{"compound": "one Fe atom on substrate-free monolayer 1H-WS2 with one vacant W site", "system": "landing site, 80 atoms in the sheet supercell", "method": "r2SCAN+rVV10", "highest filled level relative to the vacuum (on the atom's side) [eV]": -5.55, "lowest empty level relative to the vacuum (on the atom's side) [eV]": -4.99}
{"compound": "one Ru adatom on 2% biaxially tensile-strained free-standing monolayer 1H-MoS2 with two S vacancies, one on each face, as near as they can be", "system": "landing site, 79 atoms in the sheet supercell", "method": "r2SCAN+rVV10", "highest filled level relative to the vacuum (on the atom's side) [eV]": -5.43, "lowest empty level relative to the vacuum (on the atom's side) [eV]": -4.75}
{"compound": "Ta/1H-WS2 free-standing monolayer with one S2 double vacancy, both S atoms of a column removed (one Ta atom)", "system": "landing site, 79 atoms in the sheet supercell", "method": "HSE06+rVV10 on r2SCAN+rVV10 geometries", "highest filled level relative to the vacuum (on the atom's side) [eV]": -4.94, "lowest empty level relative to the vacuum (on the atom's side) [eV]": -4.01}
{"compound": "one Cu atom on free-standing pristine monolayer 1H-MoS2, at 2% biaxial tension", "system": "landing site, 81 atoms in the sheet supercell", "method": "r2SCAN+rVV10", "remark": "the spin state depends on the k-mesh", "highest filled level relative to the vacuum (on the atom's side) [eV]": -4.58, "lowest empty level relative to the vacuum (on the atom's side) [eV]": -4.48}
{"compound": "free-standing monolayer 1H-WSe2 with O in place of one Se of the upper face", "system": "81-atom supercell of the sheet", "method": "r2SCAN+rVV10", "highest filled level relative to the vacuum (upper face) [eV]": -5.39, "lowest empty level relative to the vacuum (upper face) [eV]": -3.72}
{"compound": "Hf (single atom) / free-standing pristine 1L 1T-ZrS2", "system": "landing site, 48 atoms in the sheet supercell", "method": "r2SCAN+rVV10", "highest filled level relative to the vacuum (on the atom's side) [eV]": -5.10, "lowest empty level relative to the vacuum (on the atom's side) [eV]": -4.74}
{"compound": "one Na atom on free-standing pristine monolayer 1H-MoS2, at 2% biaxial tension", "system": "landing site, 81 atoms in the sheet supercell", "method": "r2SCAN+rVV10", "remark": "the spin state depends on the k-mesh", "highest filled level relative to the vacuum (on the atom's side) [eV]": -4.02, "lowest empty level relative to the vacuum (on the atom's side) [eV]": -3.94}
{"compound": "one potassium atom on an unsupported 1H-phase WS2 monolayer with one sulfur vacancy on the upper side", "system": "binding site reached from above, in-plane periodic sheet, 80 atoms per cell excluding the adatom", "method": "HSE06+rVV10 on r2SCAN+rVV10 geometries", "highest filled level relative to the vacuum (on the atom's side) [eV]": -4.51, "lowest empty level relative to the vacuum (on the atom's side) [eV]": -3.46}
{"compound": "single Ru atom on freestanding GaSe monolayer with one Se vacancy in the top Se layer", "system": "binding site reached from above, in-plane periodic sheet, 63 atoms per cell excluding the adatom", "method": "HSE06+rVV10 on r2SCAN+rVV10 geometries", "highest filled level relative to the vacuum (on the atom's side) [eV]": -6.03, "lowest empty level relative to the vacuum (on the atom's side) [eV]": -3.94}
{"compound": "single Ir atom on suspended h-BN monolayer with a tetravacancy centred on one N whose 6 edge atoms are each terminated by one H", "system": "landing site, 74 atoms in the sheet supercell", "method": "r2SCAN+rVV10", "highest filled level relative to the vacuum (on the atom's side) [eV]": -5.02, "lowest empty level relative to the vacuum (on the atom's side) [eV]": -3.71}
{"compound": "one Pd atom on a suspended 1H-MoS2 monolayer having a single upper-face S vacancy, with 4% biaxial tensile strain", "system": "binding site reached from above, in-plane periodic sheet, 80 atoms per cell excluding the adatom", "method": "HSE06+rVV10 on r2SCAN+rVV10 geometries", "highest filled level relative to the vacuum (on the atom's side) [eV]": -6.06, "lowest empty level relative to the vacuum (on the atom's side) [eV]": -4.85}
{"compound": "free-standing monolayer 1H-MoS2 with one S vacancy in the upper face", "system": "in a periodic sheet of 80 atoms", "method": "r2SCAN+rVV10", "highest filled level relative to the vacuum (upper face) [eV]": -6.08, "lowest empty level relative to the vacuum (upper face) [eV]": -4.83}
{"compound": "one W adatom on 4% biaxially tensile-strained free-standing monolayer 1H-MoS2 with two S vacancies, one on each face, as near as they can be", "system": "landing site, 79 atoms in the sheet supercell", "method": "HSE06+rVV10 on r2SCAN+rVV10 geometries", "highest filled level relative to the vacuum (on the atom's side) [eV]": -5.91, "lowest empty level relative to the vacuum (on the atom's side) [eV]": -4.97}
{"compound": "Mg (single atom) / free-standing pristine 1L 1T-ZrS2", "system": "landing site, 48 atoms in the sheet supercell", "method": "HSE06+rVV10 on r2SCAN+rVV10 geometries", "remark": "the spin state depends on the k-mesh", "highest filled level relative to the vacuum (on the atom's side) [eV]": -4.72, "lowest empty level relative to the vacuum (on the atom's side) [eV]": -4.47}
{"compound": "one Zr atom on free-standing monolayer h-BN with a four-atom hole (one B and its three neighbours)", "system": "where it lands, in a periodic sheet of 68 atoms", "method": "r2SCAN+rVV10", "highest filled level relative to the vacuum (on the atom's side) [eV]": -3.82, "lowest empty level relative to the vacuum (on the atom's side) [eV]": -2.54}
{"compound": "Al single atom on suspended monolayer h-BN containing a four-atom vacancy cluster (N + 3 nearest neighbours)", "system": "landing site, 68 atoms in the sheet supercell", "method": "HSE06+rVV10 on r2SCAN+rVV10 geometries", "highest filled level relative to the vacuum (on the atom's side) [eV]": -6.60, "lowest empty level relative to the vacuum (on the atom's side) [eV]": -4.60}